Calculated properties

According to rVV10, MgVI4 (R-3m) (+1.2% uniaxial strain along [11-20]) has a lowest optical phonon at the zone centre (negative if imaginary) of 18.88 cm⁻¹.

According to HSE06, Ni5Al (Cmmm) (-4.5% strain applied along the [001] axis) (remark: doubtful) has a lowest optical phonon at the zone centre (negative if imaginary) of -514.9 cm⁻¹.

According to r²SCAN, KRb3Sr4Bi4 (I4mm) (biaxial ε_∥ = +3.6%, (001) plane) has a lowest optical phonon at the zone centre (negative if imaginary) of 15.99 cm⁻¹.

According to r²SCAN, Pt8B3C (P422) (on the lattice of Fe8B3C) has a lowest optical phonon at the zone centre (negative if imaginary) of -161.6 cm⁻¹.

At the GGA-PBEsol level, alpha-zinc pyrovanadate (shear strain of +0.75% between the [010] and [100] directions) shows a lowest optical phonon at the zone centre (negative if imaginary) of 72.51 cm⁻¹, a mean electronic relative permittivity of 4.478 and a long-wavelength refractive index (mean over directions) of 2.116.

According to r²SCAN, A15 V3Pt (Pm-3n) (biaxial ε_∥ = +0.8%, (001) plane) has a lowest optical phonon at the zone centre (negative if imaginary) of 91.12 cm⁻¹.

At the r²SCAN level, Ni7Au (Fm-3m) shows a lowest optical phonon at the zone centre (negative if imaginary) of 104.0 cm⁻¹.

At the MACE-MPA-0+D3(BJ) (machine-learned potential) level, CdZnI3Br (P1) shows a lowest optical phonon at the zone centre (negative if imaginary) of 28.29 cm⁻¹.

At the r²SCAN level, Zr3N2 (R-3m) (at 3 GPa) shows a lowest optical phonon at the zone centre (negative if imaginary) of 101.2 cm⁻¹.

According to PET-MAD-S 1.6 (machine-learned potential), Li2ScBiTe4 (P2/m) has a lowest optical phonon at the zone centre (negative if imaginary) of 30.26 cm⁻¹.

According to EAM (force field), L12 Au3Cu (shear strain of +3.6% between the [110] and [001] directions) has a lowest optical phonon at the zone centre (negative if imaginary) of 80.71 cm⁻¹.

At the GGA-PBEsol level, Mo2IrNi (Pmmm) shows a lowest optical phonon at the zone centre (negative if imaginary) of 130.6 cm⁻¹, an electron-phonon coupling constant λ of 0.470 and an electrons' mean free path at 300 K of 6.631 nm.

According to r²SCAN, MgCdSTe (P3m1) (+0.5% strain applied along the [0001] axis) has a lowest optical phonon at the zone centre (negative if imaginary) of 42.06 cm⁻¹.

At the r²SCAN+D3(BJ)-ATM level, ScAl3N4 (R3m) (biaxial ε_∥ = +1.5%, (0001) plane) shows a lowest optical phonon at the zone centre (negative if imaginary) of 105.6 cm⁻¹, a mean electronic relative permittivity of 4.930, a long-wavelength refractive index (mean over directions) of 2.220 and a birefringence (extraordinary less ordinary index) of -0.060.

At the PET-OMat-S (machine-learned potential) level, Sc3Ni2Zn (P4/mmm) shows a lowest optical phonon at the zone centre (negative if imaginary) of 88.86 cm⁻¹.

At the r²SCAN level, LuSbO4 (I41/a) (on the lattice of LaSbO4) shows a lowest optical phonon at the zone centre (negative if imaginary) of 57.38 cm⁻¹.

At the SevenNet-0 (machine-learned potential) level, TaTiNb4Si4 (P4/m) (+1% biaxial strain in the (001) plane, other dimensions held) shows a lowest optical phonon at the zone centre (negative if imaginary) of 64.44 cm⁻¹.

According to r²SCAN, MgSnAsP (I212121) has a lowest optical phonon at the zone centre (negative if imaginary) of 79.15 cm⁻¹, a mean electronic relative permittivity of 8.886 and a long-wavelength refractive index (mean over directions) of 2.981.

According to HSE06, SrCdSi (P63/mmc) (cell parameters taken from SrAgSi) has a lowest optical phonon at the zone centre (negative if imaginary) of 69.65 cm⁻¹.

At the WC level, Na3TeF (Pm-3m) (-0.8% biaxial strain in the (001) plane) shows a lowest optical phonon at the zone centre (negative if imaginary) of 102.0 cm⁻¹.

According to CHGNet 0.3.0 (machine-learned potential), W8Hg (I4/mmm) (+3.6% strain applied along the [001] axis) has a lowest optical phonon at the zone centre (negative if imaginary) of 57.16 cm⁻¹.

According to HSE06, Cs5AgCl4 (I4/mmm) (+0.8% uniaxial strain along [001]) has a lowest optical phonon at the zone centre (negative if imaginary) of 16.73 cm⁻¹.

At the LDA level, AuIn2 (Fm-3m) (biaxial ε_∥ = +0.5%, (110) plane) shows a lowest optical phonon at the zone centre (negative if imaginary) of 122.3 cm⁻¹.

At the PET-OMAD-S (machine-learned potential) level, Al2Se2Te (Immm) shows a lowest optical phonon at the zone centre (negative if imaginary) of -29.54 cm⁻¹.